Simulation summary

tetragonal HfZrGe2O8 (space group I-4), -1.5% strain applied along the [001] axis by MACE-MPA-0 (machine-learned potential) → elastic strain energy 1.804 meV per atom, stress along the uniaxial loading direction (positive for tension) -3.648 GPa
GaVCGe (space group P3m1) by LDA → total magnetic moment per atom 0.19 Bohr magnetons per atom
rhombohedral ordered Ca0.25Ba0.75O2 (space group R-3) by GGA-PBE → volume per atom 18.0 Å³/atom
cubic potassium bismuthide by PET-OMat-S (machine-learned potential) → Voigt–Reuss–Hill shear modulus 5.79 GPa, isotropic Young's modulus in the Voigt–Reuss–Hill (VRH) scheme 14.92 GPa, elastic constant C11 14.51 GPa, elastic constant C12 10.32 GPa, elastic constant C44 11.10 GPa, polycrystalline Poisson's ratio ν (Hill average) 0.288